crystal	symmetry	system	functional	remark	calculated Eg^dir [eV]
orthorhombic HgSn2ZnO4	Imm2	at 3 GPa	HSE06@PBE	doubtful	0.312
Sn2GeSi5	Cmm2	-	HSE06	-	0.714
tetragonal Hf3SnO8	P-4m2	-	HSE06@PBE	-	4.508
hexagonal Sr2TlAsI2	P-6m2	biaxially strained by +2.25% in the (0001) plane	HSE06	-	1.219